Q: What does HSE give for Rb2ZrBr6 (space group Fm-3m)?
A: The calculated bandgap is 3.92 eV.

Task: estimate the r2SCAN+rVV10 result for fluorine (space group Fmmm) (at 4 GPa).
Answer: conduction-band effective mass 1.30 m0